{"compound": "InTi2C", "space_group": "#194", "system": "+2% biaxial strain in the (0001) plane", "observed": "unstrained InTi2C (P63/mmc): resistivity = 20 μΩ cm (300 K)", "method": "DFT (PBEsol)", "phonon-limited resistivity at 300 K [μΩ cm]": 12.5}
{"compound": "L12 In3Sc", "system": "on the lattice of YIn3", "method": "DFT (PBEsol)", "phonon-limited resistivity at 300 K [μΩ cm]": 18.6}
{"compound": "MoCu", "space_group": "P4/mmm", "method": "DFT (PBEsol)", "phonon-limited resistivity at 300 K [μΩ cm]": 10.2}
{"compound": "Ti3CN2", "space_group": "#139", "method": "DFT (PBEsol)", "phonon-limited resistivity at 300 K [μΩ cm]": 14.6}